Q: What does HSE06 give for La4 Po3 Te1 [Pm-3m]?
A: The calculated band gap Eg is 0.0 eV.

Task: estimate the LDA result for the (10-10) surface of WNi2 [P6/mmm] (10.5 Å film).
Answer: calculated band gap Eg 0.0 eV

Task: estimate the HSE06 result for the Br6 Se1 Tl2 (101) surface [I4/m] (17.7 Å thick).
Answer: calculated band gap Eg 2.7 eV

Q: What does GW (G₀W₀@PBEsol) give for the (100) surface of Mg2CdS2Se [Cmc21] (6.2 Å film)?
A: The calculated band gap Eg is 4.6 eV.